IrSnO<sub>4</sub> [Cmmm]; GGA-PBE; lowest optical phonon at the zone centre (negative if imaginary): 114.9 cm⁻¹
Pb<sub>2</sub>SnSe<sub>2</sub>Te [Imm2]; PET-MAD-S 1.6 (machine-learned potential); lowest optical phonon at the zone centre (negative if imaginary): -85.74 cm⁻¹
ordered In<sub>0.5</sub>Ga<sub>0.5</sub>Se [R3m]; DFT-LDA; lowest optical phonon at the zone centre (negative if imaginary): 47.42 cm⁻¹
TiVC<sub>2</sub> [P4/mmm]; PET-OMAD-S (machine-learned potential); lowest optical phonon at the zone centre (negative if imaginary): 278.8 cm⁻¹
MgHfTiO<sub>5</sub> [C2/m]; SevenNet-l3i5+D3(BJ) (machine-learned potential); lowest optical phonon at the zone centre (negative if imaginary): 83.68 cm⁻¹
Mg<sub>4</sub>GaBi [R-3m]; PET-MAD-S 1.6 (machine-learned potential); lowest optical phonon at the zone centre (negative if imaginary): 63.15 cm⁻¹
ordered Hf<sub>0.2</sub>Zr<sub>0.8</sub>N [I4/m]; PET-OMat-S (machine-learned potential); lowest optical phonon at the zone centre (negative if imaginary): 126.7 cm⁻¹
IrMoO5 [Amm2]; GGA-PBE; lowest optical phonon at the zone centre (negative if imaginary): 78.62 cm⁻¹
Y2ScGaN4 [R3m]; PET-OMAD-S (machine-learned potential); lowest optical phonon at the zone centre (negative if imaginary): 78.81 cm⁻¹
MnFeB<sub>2</sub> [Pmc2<sub>1</sub>]; MACE-MPA-0 (machine-learned potential); lowest optical phonon at the zone centre (negative if imaginary): 155.9 cm⁻¹
Hf<sub>2</sub>TiC<sub>3</sub> [P-3m1]; PET-MAD-S 1.6 (machine-learned potential); lowest optical phonon at the zone centre (negative if imaginary): 108.2 cm⁻¹
MoPBr [P63mc]; PBE+D3(BJ); lowest optical phonon at the zone centre (negative if imaginary): 40.99 cm⁻¹
CsLaCdN<sub>2</sub> [Cmc2<sub>1</sub>]; PET-MAD-S 1.6 (machine-learned potential); lowest optical phonon at the zone centre (negative if imaginary): 41.76 cm⁻¹
Ni2Ag3 [C2/m]; PET-OMat-S (machine-learned potential); lowest optical phonon at the zone centre (negative if imaginary): 91.07 cm⁻¹
BiSbSe<sub>2</sub>Te [P2/m]; DFT-LDA; lowest optical phonon at the zone centre (negative if imaginary): 37.15 cm⁻¹
Ni<sub>3</sub>Zn<sub>2</sub>Al [P4/mmm]; GGA-PBE; lowest optical phonon at the zone centre (negative if imaginary): 119.3 cm⁻¹
Fe<sub>2</sub>NiNO [I4mm]; PET-OMat-S (machine-learned potential) (remark: doubtful: it relaxed to a cell whose proportions differ from the given one's by over 8%); lowest optical phonon at the zone centre (negative if imaginary): 113.2 cm⁻¹
LuCoMnSi<sub>2</sub> [I-4m2]; PET-OMat-S (machine-learned potential); lowest optical phonon at the zone centre (negative if imaginary): 127.3 cm⁻¹
Hf<sub>3</sub>As<sub>2</sub>S<sub>3</sub> [P-62m]; PET-OMat-S (machine-learned potential); lowest optical phonon at the zone centre (negative if imaginary): 78.32 cm⁻¹
InGaAlSb<sub>3</sub> [P3m1]; PET-OMat-S (machine-learned potential); lowest optical phonon at the zone centre (negative if imaginary): 32.05 cm⁻¹
SnSi3CGe3 [Cm]; GGA-PBEsol; lowest optical phonon at the zone centre (negative if imaginary): 86.85 cm⁻¹
ZrMoTe<sub>8</sub> [P422]; GGA-PBEsol; lowest optical phonon at the zone centre (negative if imaginary): 64.93 cm⁻¹
MgSiO<sub>3</sub> [C2/m]; MACE-MPA-0 (machine-learned potential); lowest optical phonon at the zone centre (negative if imaginary): 163.4 cm⁻¹
HfWO4 [P21/c]; PET-OMat-S (machine-learned potential); lowest optical phonon at the zone centre (negative if imaginary): 93.77 cm⁻¹
Pb<sub>3</sub>HgSeTe<sub>3</sub> [Amm2]; GGA-PBEsol; lowest optical phonon at the zone centre (negative if imaginary): 25.04 cm⁻¹
HgZnSeTe [R3m]; Stillinger-Weber (force field); lowest optical phonon at the zone centre (negative if imaginary): 56.52 cm⁻¹
CoCu [P-6m2]; SevenNet-l3i5 (machine-learned potential); lowest optical phonon at the zone centre (negative if imaginary): 125.4 cm⁻¹
Hf<sub>4</sub>CN [Cmmm]; GGA-PBE; lowest optical phonon at the zone centre (negative if imaginary): 44.94 cm⁻¹
anti-K2NiF4-type Sr<sub>4</sub>Sb<sub>2</sub>O; MACE-MPA-0 (machine-learned potential); lowest optical phonon at the zone centre (negative if imaginary): 63.96 cm⁻¹
PdAuSn<sub>8</sub> [C222]; PET-OMAD-S (machine-learned potential); lowest optical phonon at the zone centre (negative if imaginary): 37.60 cm⁻¹
CoPt [C2/m]; GGA-PBEsol; lowest optical phonon at the zone centre (negative if imaginary): 93.90 cm⁻¹
Hf2SnS6 [C2/m]; SevenNet-0+D3(BJ) (machine-learned potential); lowest optical phonon at the zone centre (negative if imaginary): 50.85 cm⁻¹